Calculated properties

We ran HSE06 hybrid DFT on GaAl₂Sb₃(11-20) (No. 156) (thickness t = 6.5 Å) and found that its calculated smallest direct gap is 0.782 eV.
When AuCuIn₈ (No. 21) is calculated with PET-OMat-S (machine-learned potential), the volume is 25.1 Å³ per atom.
We ran EAM (force field) on the (100) surface of Fe2Co5 (C2/m) (3.9 Å film) and found that its surface energy is 2.21 J/m².
When Mg₂Zn₃CdO₆ (No. 8) is calculated with DFT (PBEsol) (remark: doubtful), the static dielectric constant is 9.1.
We ran DFT-LDA on a S atom occupying a Br lattice site in indium monobromide (No. 63) (substitution level 1/12) (remark: doubtful: it includes the strain energy of another functional's geometry) and found that its substitution energy is 0.81 eV.
We ran rVV10 on SnPbGe₂F₈ (No. 1) and found that its volume is 16.1 Å³ per atom.
We ran DFT (PBE) on Fe₄Ni₃(110) (No. 12) (thickness t = 3.9 Å) and found that its calculated band gap is 0.00 eV.
We ran DFT (PBE) on the (110) surface of AlN (F-43m) (9.3 Å film) (remark: doubtful: it includes the strain energy of another functional's geometry) and found that its surface energy is 2.25 J/m².
When a Hf atom occupying a Zr lattice site (next to 6 C) in Zr₄C₃N (No. 166) (doped with 25% hafnium) is calculated with DFT (PBE), the lattice constant a is 3.305 Å, the lattice constant c is 32.30 Å, the mean distance from the doped site to its 6 nearest neighbours is 2.334 Å and the change in volume per atom is -1.049 %.
We ran SevenNet-l3i5 (machine-learned potential) on Li₂CdCl₄ (No. 227) and found that its volume is 22.5 Å³ per atom.
We ran rVV10 on a film with its surfaces parallel to the (001) planes of palladium monogermanide (around 10 angstroms thick, outermost germanium swapped out for aluminum) and found that its calculated band gap is 0.00 eV.
We ran PBE+D4 on the (11-20) surface of rhombohedral Bi (R-3m) (13.8 Å film) and found that its surface energy is 0.63 J/m². When Bi (phase not stated) is measured, the mean surface energy is 0.501 J/m² (509 to 518 K).
When NaAlSi(100) (No. 129) (thickness t = 6.1 Å) is calculated with r2SCAN meta-GGA, the work function is 3.84 eV.
We ran GLLB-SC on the (100) surface of beta-Ga2O3 (C2/m) (17.9 Å film) and found that its calculated smallest direct gap is 4.562 eV. Experimentally, bulk Ga2O3 (β, C2/m) has a smallest direct gap of 4.9 eV (ARPES).
We ran DFT (PBE) on Fe₂Ni₃Al₅ (No. 12) and found that its calculated band gap is 0.00 eV.
We ran MACE-MPA-0 (machine-learned potential) on the (10-10) surface of Hg3Zn2CdS3Se3 (P31m) (6.2 Å film) and found that its surface energy is 0.20 J/m².
When a (0001) film of Ag (about 7 Å thick) is calculated with DFT (PBE), the lattice constant a is 2.931 Å, the mean distance to the nearest neighbour is 2.916 Å and the height between the outermost atoms is 4.751 Å.
We ran DFT (PBEsol) on the (100) surface of B19 MoIr (Pmma) (11.1 Å film) and found that its work function is 5.00 eV.
When ZrMoTe₈ (No. 89) is calculated with PET-OMat-S (machine-learned potential), the shear modulus (Hill average) is 19.04 GPa, the Young's modulus (Hill average) is 46.02 GPa, the elastic constant C11 is 69.63 GPa, the elastic constant C12 is 10.15 GPa, the elastic constant C13 is 4.67 GPa and the elastic constant C33 is 60.08 GPa.
We ran DFT (PBEsol) on a film with its surfaces parallel to the (001) planes of zinc tin antimonide (around 14 angstroms thick, outermost antimony swapped out for phosphorus) and found that its mean distance to the nearest neighbour is 2.742 Å, its height between the outermost atoms is 12.54 Å and its distance from a replaced site to the nearest atom of the rest of the film is 2.556 Å.
When Ga substituting for Si in PbSiGe2 (R3m) (1 in 7) is calculated with DFT (PBEsol), the density of states within about 0.4 eV of the Fermi level is 0.162 states/eV per atom.
When an In atom occupying a Cd lattice site (next to 1 S and 3 Te) in Cd₂Zn₃S₃Te₂ (No. 160) (doped with 16.7% indium) is calculated with DFT (PBE), the lattice constant a is 4.188 Å, the lattice constant c is 52.17 Å, the mean distance from the doped site to its 4 nearest neighbours is 2.767 Å and the change in volume per atom is 0.935 %.
When the (11-20) surface of Li2TaNbO6 (R-3) (7.7 Å film) is calculated with r2SCAN meta-GGA, the ionization energy is 7.19 eV.
When Hf2TiSiO8 (Imm2) is calculated with SevenNet-l3i5 (machine-learned potential), the formation energy is -3.09 eV per atom.